- CeFe3CoGe in P3m1: r2SCAN+rVV10 density 7.98 g/cm³, energy above competing phases 278 meV/atom, cohesive energy 4.78 eV/atom, states at Fermi level 0.86 per eV per atom
- MoSrAs$_2$ in I$\bar{4}$2d, tetragonal: r2SCAN+rVV10 density 5.21 g/cm³, energy above competing phases 431 meV/atom, cohesive energy 3.90 eV/atom, states at Fermi level 0.34 per eV per atom
- Ga$_3$InO$_6$ in Pna2$_1$, orthorhombic: r²SCAN density 6.34 g/cm³, energy above competing phases 34 meV/atom, cohesive energy 4.79 eV/atom
- Ni2Pd6Te in C2/m: r²SCAN density 10.94 g/cm³, cohesive energy 4.10 eV/atom, states at Fermi level 0.595 per eV per atom
- Al$_3$Rh$_2$Fe in P4/mmm, tetragonal: r²SCAN density 7.32 g/cm³, energy above competing phases 22 meV/atom, cohesive energy 5.22 eV/atom, states at Fermi level 0.33 per eV per atom
- ReMnGe2 in P21: r²SCAN density 10.94 g/cm³, energy above competing phases 46 meV/atom, cohesive energy 4.66 eV/atom, states at Fermi level 0.38 per eV per atom
- BiSn$_2$F in P1, triclinic: r2SCAN+rVV10 density 6.86 g/cm³, energy above competing phases 67 meV/atom, cohesive energy 3.44 eV/atom, states at Fermi level 0.05 per eV per atom
- Li2S in P-3m1: r²SCAN density 1.79 g/cm³, energy above competing phases 136 meV/atom, cohesive energy 3.41 eV/atom [experiment: Li2S (Fm-3m): density = 1.66 g/cm³, cohesive energy = 3.59 eV per atom (heats of formation)]